Calculated properties

| crystal | space group | system | method | theoretical E_g [eV] |
|---|---|---|---|---|
| CrMn₃O₈ | C2/m | -0.8% uniaxial strain along [001] | optB88-vdW | 0.00 |
| TaNbN₂ | Pm | - | rev-vdW-DF2 | 0.00 |
| HfGeSi₂O₈ | Imm2 | +2% biaxial strain in the (001) plane, other dimensions held | HSE06@PBE | 4.27 |
| BeZnSeTe | R3m | - | PW91 | 1.38 |
| W2S3Se | Cm | - | LDA | 0.83 |
| Zn₆SSe₃Te₂ | P3m1 | - | GLLB-SC | 0.85 |
| Al₃PAsSb | Imm2 | on the lattice of Ga3PAsSb | revPBE | 1.13 |
| Hf₃Zr₂O₁₀ | R3̄m | - | PBEsol | 3.47 |
| K₃NbO₈ | I4̄2m | +1% biaxial strain in the (110) plane | PBEsol | 2.81 |
| MnSbO3 | C2/c | spins alternating (100) planes | HSE06 | 2.44 |
| GeSc2Se2Te2 | I-4m2 | at 4 GPa | PBE | 0.00 |
| Na₃BS₃ | C2/c | +1.5% shear strain between [001] and [010] | LDA | 2.32 |